r²SCAN run on ThIr2Si2(103) surface in P4/nmm finished: surface energy γ = 1.80 J m-2